First-principles data

a C dangling bond (backed by three Si) with added H near the interface of SiO2 on the polar faces of 4H-SiC, 1.0 Å into the 4H-SiC from interface 2, the C face, (000-1), of 4H-SiC against SiO2 by HSE (remark: one site in one model; a lower structure may be missing; this method missed its lab check) → binding energy (positive if bound) relative to interstitial H 7.0 Å into the 4H-SiC (Fermi level at the VBM of 4H-SiC) 2.78 eV, binding energy (positive if bound) relative to interstitial H 7.0 Å into the 4H-SiC (Fermi level at mid-gap of 4H-SiC) 4.34 eV, binding energy (positive if bound) relative to interstitial H 7.0 Å into the 4H-SiC (Fermi level at the CBM of 4H-SiC) 1.86 eV